{"compound": "Ga5AlN6", "space_group": "C222", "system": "neutral N vacancy (next to 4 Ga), 24-atom cell, from the pure elements", "method": "SevenNet-0 (machine-learned potential)", "E_form [eV]": 4.17}
{"compound": "Ag4 Ba1 Mg2", "space_group": "I4/mmm", "system": "Vac(Ba)⁰, 28-atom host supercell, chemical potentials taken from the elemental phases", "method": "AM05", "remark": "doubtful: it includes the strain energy of another functional's geometry", "E_form [eV]": 3.34}
{"compound": "Ge1 Hf2 O8 Sn1", "space_group": "P2/m", "system": "H(i)⁰, 24-atom host supercell, chemical potentials taken from the elemental phases", "method": "r²SCAN", "E_form [eV]": 1.26}
{"compound": "C2 Si1 Ti1", "space_group": "P-4m2", "system": "Li(i)⁰, 32-atom host supercell, chemical potentials taken from the elemental phases", "method": "MS-PBEl", "remark": "doubtful: it includes the strain energy of another functional's geometry", "E_form [eV]": 0.55}
{"compound": "C1 N1 Nb1 Ti1", "space_group": "P-6m2", "system": "Vac(N)⁰ (next to 5 Ti), 36-atom host supercell, chemical potentials taken from the elemental phases", "method": "r²SCAN+SOC", "E_form [eV]": 3.49}
{"compound": "Al7 As4 In1 P4", "space_group": "Pm", "system": "As(Al)⁰ (site 7 of 7), 32-atom host supercell, chemical potentials taken from the elemental phases", "method": "r²SCAN+rVV10", "E_form [eV]": 2.73}
{"compound": "Ba1 Cu3 H2 O10 V2", "space_group": "C2/m", "system": "neutral vanadium-on-Cu antisite defect (2-fold site), 36-atom host supercell, chemical potentials taken from the elemental phases", "method": "r²SCAN", "remark": "not the ground state", "E_form [eV]": -4.19}
{"compound": "Al1 Mg3 Pd12", "space_group": "P4/mmm", "system": "Vac(Pd)⁰ (site 2 of 5), 32-atom host supercell, chemical potentials taken from the elemental phases", "method": "r²SCAN+SOC", "remark": "doubtful: it includes the strain energy of another functional's geometry", "E_form [eV]": 1.04}